Q: What does optB88-vdW give for rhombohedral In4AlAs4Sb (#160)?
A: The formation energy is -0.24 eV/atom.